DFT results

Formula; Space group; lab value; Theory; Result
CsHS; P4/nmm, No. 129; -; the Bethe-Salpeter equation (on r²SCAN's bands); "lowest singlet exciton binding energy from the Bethe–Salpeter equation 0.840 eV; first bright exciton energy above S_1 660 meV; singlet–triplet exchange splitting of the lowest exciton 487.6 meV"
rock-salt ThN; -; formation enthalpy = -378.7 kJ/mol (cubic, 298 K); r2SCAN; formation enthalpy -1.73 eV/atom
ZrOsH6; F-43m, No. 216; -; r2SCAN; formation enthalpy -0.35 eV/atom
MoSi2-type Hf2Cu; I4/mmm, No. 139; -; phonons alone in r²SCAN, at 300 K; r2SCAN electron mean free path at 300 K 7.2 nm
Na2SrPdBi4; P4/nmm, No. 129; -; r²SCAN+rVV10; "majority-minus-minority spin polarisation of the current 0.0 %; Fermi velocity (RMS average) 9.37 10⁵ m/s; lowest intraband plasma frequency over all polarization directions 1.84 eV; ρλ product 14.6 10⁻¹⁶ Ω m²; ρ_0λ along the optimal transport axis 10.3 10⁻¹⁶ Ω m²; highest ρλ among the transport axes 88.5 10⁻¹⁶ Ω m²"
Ca2YPt; Cmcm, No. 63; -; r2SCAN; calculated band gap 0.00 eV
Hf2SnTe2; R-3m, No. 166; -; r²SCAN+rVV10; formation enthalpy -0.67 eV/atom
Y2WRuB4; Pmn21, No. 31; -; r2SCAN; total magnetic moment per atom 0.00 μB/atom
Tl2FeGaSe4; I-42m; -; r²SCAN+rVV10; "effective hole mass m_h* along the direction of largest mass 4.00 m_0; vertical energy spacing from the valence band edge to the next band below 0.20 eV; minimum energy separation to the next conduction band for states near the CBM 0.17 eV; minimum VB1–VB2 splitting over states near the VBM 0.11 eV"
LiCaAl3N4; I41/a, No. 88; -; r²SCAN with independent particles and HSE06's gap; "high-frequency dielectric constant ε_∞ in the independent-particle approximation 4.32; Abbe number 28.7; variation of the optical absorption onset with polarisation 0.15 eV; α at λ = 589 nm 0.00 per μm"
CaMg2P2; P-3m1, No. 164; -; HSE06; "calculated smallest direct gap 3.19 eV; theoretical density 2.32 g/cm³; energy above the convex hull of competing phases -108 meV per atom"
HfPI; Pmmn, No. 59; -; HSE06+D3; mean atomic volume 27.0 Å^3/atom